chalcopyrite AgAlTe2, Ti on the Al site (TiAl), 1 of 8 replaced by r²SCAN+rVV10 → net μ_spin per cell 1 μB, largest single-site spin moment (m_max) 0.959 μB
trigonal WMoCrC3 (P3m1), neutral W-on-Mo antisite (WMo), cell size N_atoms = 24 by HSE06 hybrid DFT (remark: doubtful: the average over energy may be far from the value at the Fermi level itself, and can even change the other way) → mean density of states in a window of roughly ±0.4 eV centred on EF 0.157 states/eV per atom
FeCo2Ga (Fm-3m), (110) surface, 8.0 Å film by DFT (PBEsol) → surface energy 2.38 J m-2
trigonal Hg2Zn2S3Te(11-20) surface (P3m1), film thickness 10.1 Å by r²SCAN+D4 (remark: doubtful: it includes the strain energy of another functional's geometry) → surface energy 0.19 J m-2
Y4ZnC2Bi (P-6m2), (11-20) surface, 9.1 Å film by DFT-LDA (remark: doubtful: it includes the strain energy of another functional's geometry) → surface energy 1.19 J m-2
monoclinic MgAg5Ga6 (C2/m), neutral Mg-on-Ag antisite (MgAg) (next to 6 Ag and 6 Ga), cell size N_atoms = 36 by HSEsol → mean density of states in a window of roughly ±0.4 eV centred on EF 0.293 states/eV per atom
Ba3Zr2O6 (I4/mmm), neutral Ba vacancy (8-fold site), 33-atom cell by DFT (PBEsol) (remark: doubtful: the average over energy may be far from the value at the Fermi level itself, and can even change the other way) → mean density of states in a window of roughly ±0.4 eV centred on EF 0.188 states/eV per atom
Heusler TaNi2Ga(110) surface, film thickness 10.4 Å by HSE06 hybrid DFT → theoretical band gap 0.00 eV
Hf2ZrSnS8 (Pm), sheet, 2 layers by vdW-DF-C09 → electron affinity χ 5.84 eV
YZn2Ga2 (P4/nmm), (100) surface, 4.1 Å film by HSE12s (remark: doubtful) → mean density of states in a window of roughly ±0.2 eV centred on EF 0.352 states/eV per atom
Ta3Mo (P21/m), (001) surface, 11.0 Å film by HSE06 hybrid DFT → work function Φ 3.95 eV
BaAl2Se2Te2 (Cccm) by r2SCAN meta-GGA → hole effective mass (harmonic mean over directions) 0.686 m_e
cubic Ti6PdBi (Pm-3), Pb on the Bi site (PbBi), 1 of 4 replaced by HSE06 hybrid DFT → mean density of states in a window of roughly ±0.4 eV centred on EF 0.662 states/eV per atom
monoclinic Ag2Cu3F8(110) surface (C2/m), film thickness 5.1 Å by DFT (PBEsol) → electron affinity χ 6.04 eV
IrRhZn4Si2, (11-20) surface slab, about 8 Å thick, with platinum in place of the outermost iridium by DFT (PBEsol) → work function Φ 4.74 eV
NbSiC2 (Pmn21) by r2SCAN meta-GGA → lattice parameter along the a axis 3.184 Å, b lattice parameter 6.820 Å, c-axis lattice parameter 4.488 Å
Hf2ZrIn3, (010) surface slab, thickness ≈ 13 Å, indexed as {110} in the underlying tetragonal cell, Sn substituted for the outermost In by rMS-RPBEl (remark: doubtful) → mean density of states in a window of roughly ±0.2 eV centred on EF 0.626 states/eV per atom
monoclinic LiSbS (P2_1/m) by r2SCAN meta-GGA → shortest interatomic distance d_min 2.435 Å
rhombohedral Na3VO3S (R3c) by HLE17 → theoretical widest DOS gap near the Fermi level EF 2.879 eV, theoretical energy gap between occupied and unoccupied states 2.879 eV
tetragonal VNiGa (I4mm) by r²SCAN+rVV10 → atomic volume 12.3 Å³ per atom
Mg14InGa (P4/mmm), Pb substituting for Ga, 1 in 4 by HSE06 hybrid DFT → ΔE_sub -0.07 eV
tetragonal Ti2Ir2Co2ZnGa (P-4m2), Li on the Zn site (LiZn), 1 of 4 replaced by MACE-MPA-0 (machine-learned potential) → ΔE_sub 0.36 eV
rhombohedral Li4OsH6 (R-3c), neutral vacant Os site (VOs), 44-atom cell, μi = μi(pure element) by HSE06 hybrid DFT (remark: doubtful: it includes the strain energy of another functional's geometry) → formation enthalpy 6.24 eV
rhombohedral HfZr2N (R-3m), C on the N site (CN), 1 of 7 replaced by r2SCAN meta-GGA → mean density of states in a window of roughly ±0.4 eV centred on EF 0.878 states/eV per atom
trigonal AgAlS2 (P3m1), C on the S site (CS) (4-fold site), 1 of 18 replaced by optPBE-vdW → ΔE_sub 5.62 eV
tetragonal In2GaP2As(100) surface (I-4m2), film thickness 4.1 Å by HSEsol → ionization energy 5.53 eV
orthorhombic Mg3Hf2ZrNi3 (Amm2) by AM05 (remark: doubtful: it includes the strain energy of another functional's geometry) → formation energy referenced to the P-62m phases of MgZrNi and MgHfNi -0.014 meV/atom
Rh8Ni (I4/mmm), (001) surface, 3.8 Å film by HSE06 hybrid DFT → theoretical band gap 0.00 eV
EuRu2Si2 (I4/mmm) by r2SCAN meta-GGA → magnetic moment 1.40 μB per atom
Ta5Sb4 (I4/m), neutral Ta vacancy (13-fold site), 27-atom cell by r2SCAN meta-GGA → mean density of states in a window of roughly ±0.4 eV centred on EF 0.448 states/eV per atom
cubic SrMgRh4 (F-43m), neutral vacant Rh site (VRh), cell size N_atoms = 24 by r2SCAN meta-GGA → mean density of states in a window of roughly ±0.4 eV centred on EF 0.917 states/eV per atom
trigonal BaCa2MgSnSiO8 (P3) by optPBE-vdW (remark: doubtful: the cell and its end members may not have kept one structure) → formation energy referenced to the P-3 phases of BaCa2MgSi2O8 and BaCa2MgSn2O8 29.19 meV/atom